Ga2Al2InIrNd (No. 115)
functional: SevenNet-l3i5 (machine-learned potential)
ΔE_mix vs. P4/mmm NdIrInGa4 and P4/mmm NdIrInAl4: 1.360 meV/atom

NdIrInAlGa3 (Fmmm)
functional: r2SCAN
remark: not the ground state; doubtful: it includes the strain energy of another functional's geometry
ΔE_mix vs. P4/mmm NdIrInGa4 and P4/mmm NdIrInAl4: 6.396 meV/atom